DFT results

| formula | space group | system | method | remark | substitution energy [eV] |
|---|---|---|---|---|---|
| Al₂PSb | No. 46 | Ge replacing P (Ge_P) (site 2 of 2), substitution level 1/8 | PBE | - | 1.42 |
| HfSiC₂ | No. 156 | Al replacing Si (Al_Si) (site 3 of 3), substitution level 1/9 | MS2 | doubtful: it includes the strain energy of another functional's geometry | 1.02 |
| Tl₃SbS₃ | No. 160 | P replacing S (P_S), substitution level 1/12 | r2SCAN | - | 2.20 |
| HfNbSnS₆ | No. 156 | Ti replacing Hf (Ti_Hf), substitution level 1/4 | MACE-MPA-0 (machine-learned potential) | doubtful: it includes the strain energy of another functional's geometry | 0.94 |